Simulation summary

| Crystal | Space group | Theory | Remark | Energy of mixing from Mo2SbS2 and Re2SbS2 in the P21/m structure [meV/atom] |
|---|---|---|---|---|
| ReMo3Sb2S4 | #6 | SCAN | doubtful: it includes the strain energy of another functional's geometry | -11.70 |